Computed values

| formula | symmetry | case | experimental value | functional | result |
|---|---|---|---|---|---|
| trigonal YRuSiO₆ | No. 163 | double counting: following, bands: pbesol, kelvin: 600 | - | PBEsol+DMFT at 600 K | magnetic ions' share of the states at the poorer edge of the gap by DMFT, taken as 0 if there is no gap or a wide band sets it 51 % |
| tetragonal TiMo₂Si | No. 131 | (201) surface plane | - | DFT-r2SCAN | work function 4.20 eV |
| trigonal Ni₉N | No. 149 | - | - | DFT-r2SCAN | volume 10.2 Å³/atom |
| orthorhombic BaAu₃GaS₄ | No. 52 | - | - | DFT-r2SCAN | volume 26.3 Å³/atom |
| rhombohedral Fe₂O₃ | No. 148 | - | Fe2O3 (α, R-3c): formation enthalpy -824.2 kJ/mol (298 K) | r2SCAN+U | formation energy -1.62 eV/atom |
| orthorhombic InGaTiO₅ | No. 62 | - | - | DFT-r2SCAN | calculated least direct gap 2.91 eV |
| hexagonal FeRu | No. 194 | (10-10) surface plane | - | DFT-r2SCAN | surface energy 2.53 J/m2 |
| orthorhombic SrMo₂O₆ | No. 62 | - | - | DFT-r2SCAN | largest atomic moment 0.47 μB; magnetisation 0.00 T; size of the spin polarisation at Fermi level 0.00 %; lead of parallel spins over the best other order -9 meV per magnetic atom |